{"formula": "silica", "sg": "P3_121", "case": "α-quartz structure, uniaxial tension along [10-10], all other stress components relaxed", "xc": "DFT (r2SCAN)", "remark": "this method missed its lab check; another distortion may set in much earlier", "ratio of the ideal strength to the Young's modulus": 0.900}